First-principles data

formula & space group & case & functional & remark & result \\
\hline
LaYCu2Se4 & P-3m1 & - & r2SCAN+D3(BJ) & without LO-TO splitting & highest zone-center phonon 332 cm⁻¹ \\
InPO2S2 & P1 & - & DFT (r2SCAN) & - & formation energy -1.31 eV per atom \\
beta-indium monoselenide & - & ε = +1% along [11-20], all other strain components zero & rVV10 & - & lowest optical phonon at the zone centre (negative if imaginary) 15.64 cm⁻¹ \\
β-lead dioxide & P42/mnm & (100)-plane biaxial strain: +1.2% & PET-OMAD-S (machine-learned potential) & - & lowest optical phonon at the zone centre (negative if imaginary) 84.68 cm⁻¹ \\
LaPtSi2 & R-3m & - & PET-OMAD-S (machine-learned potential) & - & elastic constant C44 63.38 GPa; Poisson's ratio (Hill average) 0.290; longitudinal speed of sound in a polycrystal 4.684 km/s; transverse speed of sound in a polycrystal 2.548 km/s; elastic Debye temperature 316.7 K \\
Cs2MoCl4Br2 & I4/mmm & - & DFT (r2SCAN) & - & largest spin moment on one atom 1.504 μB \\
HfGeS2 & R-3m & - & DFT (PBEsol) & - & resistivity times mean free path, ρλ (mean over directions) 13.45 10⁻¹⁶ Ω m²; resistivity times mean free path, ρλ (in the basal plane) 11.46 10⁻¹⁶ Ω m²; resistivity times mean free path, ρλ (along c) 20.62 10⁻¹⁶ Ω m²; Poisson's ratio (Hill average) 0.325 \\
Ti2InAlC & P4/mmm & fixed Sc2InAlC cell & WC & - & calculated band gap 0.00 eV \\
Li2Ag2TiS4 & C222 & - & DFT (PBEsol) & - & hole mass (harmonic mean over directions) 0.711 m_e \\
Ca3MgN & Pm-3m & - & PET-MAD-S 1.6 (machine-learned potential) & - & shear modulus (Hill average) 26.72 GPa; Young's modulus (Hill average) 65.46 GPa; elastic constant C11 73.19 GPa; elastic constant C12 22.91 GPa; elastic constant C44 27.83 GPa; Poisson's ratio (Hill average) 0.225 \\
Rb2Mg2H4ClF & I4/mmm & - & PBEsol+D3(BJ)-ATM & - & static dielectric constant 10.9 \\
Ga3Al2P2Sb3 & R3m & - & DFT (PBEsol) & without LO-TO splitting & highest zone-center phonon 412 cm⁻¹ \\
AgCu2Sn & I-4m2 & fixed AgCu2Al cell & DFT (r2SCAN) & - & phonon-limited resistivity at 300 K 3.9 μΩ cm \\
Zn4SnTe5 & I4/mmm & - & optB86b-vdW & - & density of states within about 0.2 eV of the Fermi level 0.310 states/eV per atom \\
SnTaNbS4O2 & Cm & - & DFT (PBEsol) & - & volume 19.3 Å³ per atom \\
Zr2NbAuN & P4/mmm & - & PBEsol+DMFT & - & largest lasting moment of a d shell in the paramagnet 0.169 μB; largest instantaneous moment of a d shell 1.726 μB; mass enhancement of the quasiparticles 1.065 \\